Calculated properties

With r2SCAN molecular dynamics, we obtain for the recoil ejection of O from the surface of bare α-MoO3(010) (kick along the outward normal to the O atom, which has 2 O-Mo bonds to the surface and lies 1.95 Å below the highest atom, 1.29 nm² cell at 0 K, one trajectory after a recoil of 10.34 eV) a greatest force pulling the O back of 6.20 eV/Å, a rise of the O at the greatest force of 1.43 Å, an angle of its flight from the normal (as the O comes clear) of 29 degrees, a kinetic energy of its lateral motion (as the O comes clear) of 0.13 eV, a kinetic energy of the slab (as the O comes clear) of 2.13 eV and a largest displacement in the slab (as the O comes clear) of 1.37 Å.

Calculations on splitting of chemisorbed SiClF3 into adsorbed SiClF2 and a fluorine adatom on Si-terminated Mo5Si3(110) with rev-vdW-DF2 (remark: not checked against measurements) yield a reaction energy (each species adsorbed separately) of -0.54 eV.

Calculations on a substitutional Co impurity at the Hf site in monoclinic HfO2 (P2_1/c, no. 14) (charge -2, 3 unpaired electrons) with HSE06 hybrid DFT yield a distance from Co to O (the 7th nearest O) of 2.43 Å and a stretching force constant between Co and O (the 7th nearest O) of -1.4 eV/Å².

Calculations on the band of the Si-O stretch of OH bonded to Si (mixed with the motion of the slab's own bonds; the lower in wavenumber of 2 such; one mode per cell) at the reacting site before the step O-HfCl3* + HCOOH → O-HfCl2(O2CH)* + HCl (earlier: HfCl4 binds at O-H and loses Cl as HCl) on α-cristobalite SiO2(101) with 4.9 single silanols per nm² (1.6 nm² cell) with r2SCAN+rVV10 (remark: not checked against measurements) yield an infrared intensity (per cell, field normal to the surface) of 38 km/mol.

With r2SCAN with semicore states, we obtain for an In atom (bonded to 7 O at 2.13 to 2.59 Å) in amorphous phase of In-Ga-Zn-O with 1:2:1 cation stoichiometry (defect-free, quenched sample 5) (remark: such values missed their lab check, which had only other elements; a learned potential made the glass; the sign means little, as η is near 1) a quadrupole coupling C_Q of ¹¹⁵In of -217 MHz.

Calculations on the reaction Hf(cyclo[C(CH2)CHCHCHCH])(CH3O)(MeCp)(CH3)* → Hf(CH3O)(MeCp)(CH3)* + cyclo[C(CH2)CHCHCHCH]* on Hf/N-terminated HfN(100) with optB88-vdW//rev-vdW-DF2 (remark: this method puts whole depositions too far uphill; an adsorbate's ring lies on the surface, and has nearly left its metal) yield a reaction energy (each species adsorbed separately) of -0.12 eV.

Calculations on SiH3Cl* dissociating to SiH3* + Cl* on Co/Si-terminated CoSi(100) at 3.2 Me-amd/nm² (1.56 nm² cell, Me-amd: N,N'-dimethylacetamidinate) with harmonic transition-state theory on r2SCAN+rVV10//rev-vdW-DF2 (remark: the same calculation in rev-vdW-DF2 missed its lab check on clean surfaces' barriers; the layer has a lower arrangement that the search missed; the slab's lower magnetic state isn't used) yield a log10 of the reaction probability per collision from the gas (300 °C, if the layer doesn't block it) of -3.3.

With harmonic transition-state theory on r2SCAN+rVV10//rev-vdW-DF2, we obtain for *BH3 → *BH2 + *H on Mo(321) predosed with fluorine to 10.8 atoms nm⁻² (1.11 nm² cell) (remark: the same calculation in rev-vdW-DF2 missed its lab check on clean surfaces' barriers) a log10 of the backward rate constant in s⁻¹ (300 °C, per site at unit coverages) of 11.4.

Calculations on a near-interfacial Ti atom occupying one Si site in a stack of SiO2 on the polar planes of 4H-SiC (1.3 Å into the 4H-SiC from interface 2, the C face, (000-1), of 4H-SiC against SiO2, at a site bonded to 4 C, Fermi level at the VBM of 4H-SiC, against hcp Ti and Si) with HISS (remark: one site in one model; includes a wider rearrangement of the stack; a hybrid's energy for a metal is a doubtful reference; not checked against measurements) yield a formation energy (charge +2) of 1.85 eV.

With HSE06//r2SCAN+rVV10, we obtain for the reaction O(surface) + 2 HCl(g) → 2 Cl(surface) + H2O(g) on clean SrO-terminated tetragonal SrTiO3(001) surface after substitution of 5.0 O nm⁻² by 2 Cl each (1.21 nm² cell) (remark: not checked against measurements; a rebuilt layer, which a real surface needn't reach) a mean reaction energy (from zero up to this coverage) of -2.43 eV and a mean reaction energy (from 2.5 per nm² up to this coverage) of -1.78 eV.

With PBE0-D3(BJ)//ωB97X-D3(BJ), we obtain for an intermediate of the gas-phase reaction Hf(CH3)2Cp2 + SiCl(OSiH3)3 → Hf(CH3)2CpCl + Si(OSiH3)3(cyclo[CHCHCHCHCH]) (singlet, whose only reacting bonds are the old Hf-C and the new Si-C; second reactant: a molecular model of a chloride; surface modeled: silica) (remark: not checked against measurements) an enthalpy at 298 K relative to the separated reactants of 119.2 kJ/mol.

Calculations on O penetration into MnP-type RhSi through its Si-terminated (011) surface (axes b < a < c, the most weakly bound atom of an adsorbed layer of 5.1 O atoms/nm² (4 per cell), with the others left on the surface, from its most stable site on the surface to that up to 2.15 Å deep) with rev-vdW-DF2 + harmonic transition-state theory (remark: not checked against measurements; metastable, as a structure with a displaced host atom lies lower; the saddle leads to a state with a displaced host atom) yield a log10 of the rate constant in s⁻¹ (200 °C) of -7.1, a log10 of the rate constant in s⁻¹ (300 °C) of -3.6 and a log10 of the rate constant in s⁻¹ (400 °C) of -1.2.

With G0W0@ωB97X-D3(BJ)//ωB97X-D3(BJ), we obtain for gaseous CuCp(OH2) (name: aqua(cyclopentadienyl)copper) (remark: not checked against measurements) a binding energy of occupied level 1 (counted from the highest, with levels of like energy grouped) of 7.0 eV, a binding energy of occupied level 2 (counted from the highest, with levels of like energy grouped) of 8.6 eV, a binding energy of occupied level 3 (counted from the highest, with levels of like energy grouped) of 9.0 eV, a binding energy of occupied level 4 (counted from the highest, with levels of like energy grouped) of 9.6 eV, a binding energy of occupied level 5 (counted from the highest, with levels of like energy grouped) of 12.2 eV and a binding energy of occupied level 6 (counted from the highest, with levels of like energy grouped) of 12.4 eV.

Calculations on N(CH3)2 adsorbed on Al-terminated NiAl(100) with optB88-vdW//rev-vdW-DF2 (remark: the same calculation in rev-vdW-DF2 missed its lab check) yield a formation energy (against CH4(g), NH3(g) and H2(g)) of 0.29 eV.

With r2SCAN-D4/SMD//B3LYP-D4 with 12 explicit outer waters, we obtain for [Hf(OH)4(H2O)2](aq) + C7H6O2(aq) = [Hf(C7H5O2)(OH)3(H2O)2](aq) + H2O (ligand, in any protonation state: benzoate) (remark: not checked against measurements, and ωB97M-V/SMD's mean absolute error on binding constants is 2.5 log units) a log10 of the equilibrium constant at 25 °C of 6.6.

With r2SCAN meta-GGA, we obtain for substitutional La at the Hf site in an amorphous HfO2 stack between TiN(001) electrodes (5.4 Å from the electrode's outer plane at interface 1, in the amorphous HfO2, at a site bonded to 6 O, 8.6×10¹³ per cm²) (remark: one site in one model) a charge state at the electrode's Fermi level of -1 e, a number of Bader electrons that the electrode gains from the defect of -0.43, a Bader charge of the La atom of 2.15 e and a length of the La atom's shortest bond, to O of 2.300 Å.